r²SCAN on r²SCAN+rVV10 geometries gives a C atom (bonded to 2 O and C) of intact adsorbed acetic acid on hydroxylated monoclinic HfO2(-111), with 2.3 terminal OH and 2.3 bridging OH per nm² (coverage 0.76 per nm²) (remark: at best metastable, as a reacted form is lower; less sure, as electrons probably drifted into a level that the hole pulls down) a Bader charge of C (with the core hole, counting its charge) of 0.49 e and an adsorbate's gain of Bader electrons with the core hole (which overstates the charge transfer) of 0.28.
r²SCAN on r²SCAN+rVV10 geometries predicts that a C atom (in C2H6Al; bonded to 3 H and Al, and to W of the surface) of reacted AlMe2Cl (split into C2H6Al (on W) and Cl (on W)) on clean (110) surface of tungsten (adsorption density 0.88 nm⁻²) (remark: other products may be lower) has a Bader charge of C (ground state) of -0.74 e, a Bader charge of C (with the core hole, counting its charge) of -1.40 e and an adsorbate's gain of Bader electrons with the core hole (which overstates the charge transfer) of 0.67.
r²SCAN on r²SCAN+rVV10 geometries gives a C atom (bonded to 2 O and C, and to O of the surface) of intact adsorbed acetic acid on bare monoclinic ZrO2(-111) (coverage 0.75 per nm²) (remark: at best metastable, as a reacted form is lower) a Bader charge of C (ground state) of 1.57 e, a Bader charge of C (with the core hole, counting its charge) of 0.39 e and an adsorbate's gain of Bader electrons with the core hole (which overstates the charge transfer) of 0.69.
r²SCAN on r²SCAN+rVV10 geometries gives a C atom (bonded to 3 H and N) of intact adsorbed HNEtMe on bare, unpassivated NiSi(010) (space group No. 62, Pnma setting, b shortest) (adsorption density 0.89 nm⁻²) (remark: the thin slab distorts; the surface is metastable, as it has a lower form) a Bader charge of C (ground state) of 0.23 e, a Bader charge of C (with the core hole, counting its charge) of -0.82 e and an adsorbate's gain of Bader electrons with the core hole (which overstates the charge transfer) of 0.36.
r²SCAN (VASP) predicts that C on Ge's site at the I3 (T2) stacking fault on (0001) in Ge (P6₃/mmc) (charge state 0) has a Bader charge of C (on the site nearest the fault plane) of -1.1 e, a shortest C-Ge distance (on the site nearest the fault plane) of 2.102 Å, a displacement of C off its site (on the site nearest the fault plane) of 0.02 Å, a Bader charge of C (far from the fault) of -1.2 e, a shortest C-Ge distance (far from the fault) of 2.100 Å and a displacement of C off its site (far from the fault) of 0.01 Å.
r²SCAN on r²SCAN+rVV10 geometries predicts that a C atom (bonded to 2 F, and to O and Ga of the surface) of intact adsorbed CF2 on InGaZnO₄ (amorphous, 6.9 surface OH per nm²) (adsorption density 0.86 nm⁻²) (remark: one small patch, and a learned potential made the glass; the surface is metastable, as it has a lower form; a bond of the surface opens) has a Bader charge of C (ground state) of 1.40 e, a Bader charge of C (with the core hole, counting its charge) of 0.65 e and an adsorbate's gain of Bader electrons with the core hole (which overstates the charge transfer) of 0.97.
r²SCAN on r²SCAN+rVV10 geometries gives a C atom (bonded to 3 H and Ga, and to Ru of the surface; one of 2 alike) of intact adsorbed GaMe3 on bare RuAl(110) surface (adsorption density 1.00 nm⁻²) (remark: at best metastable, as a reacted form is lower) a Bader charge of C (ground state) of -0.41 e, a Bader charge of C (with the core hole, counting its charge) of -1.24 e, an adsorbate's gain of Bader electrons with the core hole (which overstates the charge transfer) of 0.55 and a range of the initial-state C 1s shifts over the like atoms (highest less lowest) of 0.26 eV.
r²SCAN on r²SCAN+rVV10 geometries gives a C atom (bonded to 3 H and C) of intact adsorbed acetic acid on clean Si(100)-p(2×2) surface with asymmetric dimers (adsorption density 0.85 nm⁻²) a Bader charge of C (ground state) of 0.07 e, a Bader charge of C (with the core hole, counting its charge) of -1.11 e and an adsorbate's gain of Bader electrons with the core hole (which overstates the charge transfer) of 0.29.
r²SCAN on r²SCAN+rVV10 geometries gives a C atom (in C6H18N3Ti; bonded to 3 H and N; C-N 1.46 Å; one of 5 alike) of the adsorbed product of the step Ti(NMe2)4 → Ti(NMe2)3* + NMe2* on clean (110) surface of molybdenum (adsorption density 0.89 nm⁻²) (remark: the product may have lower forms) a Bader charge of C (ground state) of 0.29 e, a Bader charge of C (with the core hole, counting its charge) of -0.79 e, an adsorbate's gain of Bader electrons with the core hole (which overstates the charge transfer) of 0.61 and a range of the initial-state C 1s shifts over the like atoms (highest less lowest) of 0.35 eV.
r²SCAN on r²SCAN+rVV10 geometries gives a C atom (in C6H10; bonded to 2 C, and to Si of the surface) of reacted 3-hexyne (turned into C7H13 (with CH3 from the slab, on Si)) on amorphous SiO₂ surface at a coverage of 4.1 Si-CH₃ groups per nm² (adsorption density 0.69 nm⁻²) (remark: one small patch, and a learned potential made the glass; other products may be lower) a Bader charge of C (ground state) of -0.84 e, a Bader charge of C (with the core hole, counting its charge) of -1.48 e and an adsorbate's gain of Bader electrons with the core hole (which overstates the charge transfer) of 0.41.
r²SCAN on r²SCAN+rVV10 geometries predicts that a C atom (bonded to 3 H and Ga, and to Ru of the surface; one of 3 alike) of intact adsorbed GaMe3 on clean (0001) surface of ruthenium (adsorption density 0.99 nm⁻²) (remark: at best metastable, as a reacted form is lower) has a Bader charge of C (ground state) of -0.41 e, a Bader charge of C (with the core hole, counting its charge) of -1.22 e and an adsorbate's gain of Bader electrons with the core hole (which overstates the charge transfer) of 0.56.
r²SCAN on r²SCAN+rVV10 geometries predicts that a C atom (in a molecule with no bond to the surface; bonded to H and 2 C; one of 5 alike) of intact adsorbed aniline on hydroxylated α-Al₂O₃(0001) termination with 15.3 μ-OH/nm² (adsorption density 0.73 nm⁻²) has a Bader charge of C (ground state) of 0.04 e, a Bader charge of C (with the core hole, counting its charge) of -1.24 e, an adsorbate's gain of Bader electrons with the core hole (which overstates the charge transfer) of 0.07 and a range of the initial-state C 1s shifts over the like atoms (highest less lowest) of 0.23 eV.
r²SCAN on r²SCAN+rVV10 geometries predicts that a C atom (bonded to 2 H and O, and to Si of the surface) of intact adsorbed HCHO on clean CoSi₂(111) surface with Si–Co–Si trilayer termination (adsorption density 0.91 nm⁻²) has a Bader charge of C (ground state) of -0.10 e, a Bader charge of C (with the core hole, counting its charge) of -0.79 e and an adsorbate's gain of Bader electrons with the core hole (which overstates the charge transfer) of 0.55.
r²SCAN on r²SCAN+rVV10 geometries predicts that a C atom (in C2H6N; bonded to 3 H and N; one of 2 alike) of the adsorbed product of the step Hf(NMe2)4 → Hf(NMe2)3* + NMe2* on clean rutile TiO₂(110) surface (adsorption density 0.87 nm⁻²) (remark: the product may have lower forms) has a Bader charge of C (ground state) of 0.34 e, a Bader charge of C (with the core hole, counting its charge) of -0.76 e and an adsorbate's gain of Bader electrons with the core hole (which overstates the charge transfer) of 0.24.
r²SCAN on r²SCAN+rVV10 geometries predicts that a C atom (in CO; bonded to O, and to Ni of the surface) of reacted W(CO)6 (split into C5O5W (on Al and Ni) and CO (on Ni)) on bare NiAl(110) surface (adsorption density 1.08 nm⁻²) (remark: other products may be lower) has a Bader charge of C (ground state) of 0.89 e, a Bader charge of C (with the core hole, counting its charge) of 0.19 e and an adsorbate's gain of Bader electrons with the core hole (which overstates the charge transfer) of 1.12.
r²SCAN on r²SCAN+rVV10 geometries gives a C atom (bonded to 2 H, C and Al; one of 3 alike) of intact adsorbed AlEt3 on TiN(111), with a full layer of O in the places of the next N, and H on one O in three (coverage 1.08 per nm²) (remark: an idealized termination; the hole is probably overscreened in this small cell) a Bader charge of C (with the core hole, counting its charge) of -1.27 e and an adsorbate's gain of Bader electrons with the core hole (which overstates the charge transfer) of 0.20.
r²SCAN on r²SCAN+rVV10 geometries gives a C atom (bonded to 3 H and C; one of 2 alike) of intact adsorbed iPrOH on bare AlN(101̄0) surface (adsorption density 1.08 nm⁻²) (remark: at best metastable, as a reacted form is lower) a Bader charge of C (ground state) of 0.04 e, a Bader charge of C (with the core hole, counting its charge) of -1.13 e, an adsorbate's gain of Bader electrons with the core hole (which overstates the charge transfer) of 0.12 and a range of the initial-state C 1s shifts over the like atoms (highest less lowest) of 0.22 eV.
r²SCAN on r²SCAN+rVV10 geometries gives a C atom (in C2H6Ga; bonded to 3 H and Ga; one of 2 alike) of reacted GaMe3 (split into C2H6Ga (on Al) and CH3 (on Al)) on clean (111) surface of aluminum (adsorption density 0.91 nm⁻²) (remark: other products may be lower) a Bader charge of C (ground state) of -0.40 e, a Bader charge of C (with the core hole, counting its charge) of -1.20 e and an adsorbate's gain of Bader electrons with the core hole (which overstates the charge transfer) of 0.70.
r²SCAN on r²SCAN+rVV10 geometries predicts that a C atom (bonded to 3 H and C; one of 2 alike) of intact adsorbed iPrOH on bare Cu(111) (coverage 1.14 per nm²) has a Bader charge of C (ground state) of 0.04 e and a range of the initial-state C 1s shifts over the like atoms (highest less lowest) of 0.24 eV.
r²SCAN on r²SCAN+rVV10 geometries gives a C atom (in C5H13AlO; bonded to H, O and 2 C) of reacted AlMe2(OiPr) (inserted into a surface Ge-Si bond) on H:Si₀.₅Ge₀.₅(100)-(2×1) with both atoms of every dimer singly H-terminated (adsorption density 0.82 nm⁻²) (remark: one random arrangement of the alloy; other products may be lower) a Bader charge of C (ground state) of 0.40 e.
r2SCAN meta-GGA predicts that the O-O pair (Oᵢ–O(C)) in 4H-SiC (4H polytype, +2 charge state, C site with 4 Si neighbors at 1.88–1.90 Å) has a Bader charge of C (mean over 2 atoms 3.1 Å from the defect's centre) of -2.71 e, a Bader charge of Si (one atom 3.2 Å from the defect's centre) of 2.76 e, a Bader charge of Si (one atom 3.3 Å from the defect's centre) of 2.76 e, a Bader charge of C (mean over 2 atoms 3.5 Å from the defect's centre, the lower in value of 2 sorts there) of -2.74 e, a Bader charge of C (one atom 3.5 Å from the defect's centre, the higher in value of 2 sorts there) of -2.67 e and a Bader charge of C (one atom 3.8 Å from the defect's centre) of -2.74 e.
r²SCAN on r²SCAN+rVV10 geometries gives a C atom (bonded to 3 H and C; 2.4 Å above the adsorbate-free surface's top heavy atom) of intact adsorbed C2H6 on Ir(111) with a quarter monolayer of O adsorbed at fcc hollows in a (2×2) pattern (adsorption density 0.98 nm⁻²) a Bader charge of C (ground state) of 0.04 e, a Bader charge of C (with the core hole, counting its charge) of -1.10 e and an adsorbate's gain of Bader electrons with the core hole (which overstates the charge transfer) of 0.22.
r²SCAN on r²SCAN+rVV10 geometries gives a C atom (in C6H6N; bonded to N and 2 C) of the adsorbed product of the step OH* + aniline → NHPh* + H2O on hydroxylated β-Ga₂O₃(010) (5.8 terminal OH/nm², 5.8 bridging OH/nm²) (adsorption density 0.73 nm⁻²) (remark: the product may have lower forms) a Bader charge of C (ground state) of 0.47 e, a Bader charge of C (with the core hole, counting its charge) of -0.83 e and an adsorbate's gain of Bader electrons with the core hole (which overstates the charge transfer) of 0.15.
r²SCAN on r²SCAN+rVV10 geometries gives a C atom (bonded to 3 H and C; one of 4 alike) of gaseous tetrakis(ethylmethylamido)titanium (Ti(NEtMe)4) (isolated molecular species) a Bader charge of C (ground state) of 0.03 e, a Bader charge of C (with the core hole, counting its charge) of -1.06 e and a range of the initial-state C 1s shifts over the like atoms (highest less lowest) of 0.08 eV.
r²SCAN on r²SCAN+rVV10 geometries gives a C atom (bonded to 2 H, C and Al; one of 2 alike) of gaseous chlorodiethylaluminium (AlEt2Cl) (isolated molecular species) a Bader charge of C (ground state) of -0.70 e and a Bader charge of C (with the core hole, counting its charge) of -1.34 e.
r²SCAN on r²SCAN+rVV10 geometries gives a C atom (in C3H9Si; bonded to 3 H and Si; one of 3 alike) of the adsorbed product of the step O-H* + SiMe3(NMe2) → O-SiMe3* + HNMe2 on hydroxylated hexagonal La₂O₃(0001) (10.0 OH/nm²) (adsorption density 0.83 nm⁻²) (remark: one of several forms of this termination; the surface is metastable, as it has a lower form; the product may have lower forms; a little less sure, as it converged slowly) a Bader charge of C (with the core hole, counting its charge) of -1.40 e and an adsorbate's gain of Bader electrons with the core hole (which overstates the charge transfer) of 0.10.
r²SCAN (VASP) predicts that C on As's site at the intrinsic stacking fault on (111) in InAs (F4̄3m) (charge state -1) has a Bader charge of C (on the site nearest the fault plane) of -1.2 e, a shortest C-In distance (on the site nearest the fault plane) of 2.256 Å, a displacement of C off its site (on the site nearest the fault plane) of 0.00 Å, a Bader charge of C (far from the fault) of -1.1 e, a shortest C-In distance (far from the fault) of 2.255 Å and a displacement of C off its site (far from the fault) of 0.01 Å.